Calculated properties

We ran ωB97M-V//ωB97X-D3(BJ) on gaseous pyrazole and found that its C 2p character of the orbital vacated on vertical ionization is 65 %, its N 2p character of the orbital vacated on vertical ionization is 34 % and its rms radius of the orbital vacated by ionization without geometry relaxation is 1.5 Å. We ran ωB97M-V//ωB97X-D3(BJ) on gaseous CoMe2 (name: dimethylcobalt) (remark: spin-contaminated; not a one-electron transition, so may not be a spectrum's first strong band) and found that its C 2p character of the orbital vacated on vertical ionization is 83 %, its C 2s character of the orbital vacated on vertical ionization is 6 %, its Co 3d character of the orbital vacated on vertical ionization is 4 %, its hole-orbital weight outside the occupied free-atom shells (vertical ionization) is 5 % and its rms radius of the orbital vacated by ionization without geometry relaxation is 2.0 Å. We ran ωB97M-V//ωB97X-D3(BJ) on gaseous Al(vinyl)3 (name: trivinylaluminium) and found that its C 2p character of the orbital vacated on vertical ionization is 65 %, its H 1s character of the orbital vacated on vertical ionization is 18 %, its Al 3p character of the orbital vacated on vertical ionization is 10 %, its C 2s character of the orbital vacated on vertical ionization is 6 % and its rms radius of the orbital vacated by ionization without geometry relaxation is 2.1 Å. We ran ωB97M-V//ωB97X-D3(BJ) on gaseous In(C5Me5)Me2 (name: dimethyl(pentamethylcyclopentadienyl)indium) and found that its C 2p character of the orbital vacated on vertical ionization is 85 %, its H 1s character of the orbital vacated on vertical ionization is 9 % and its rms radius of the orbital vacated by ionization without geometry relaxation is 2.2 Å.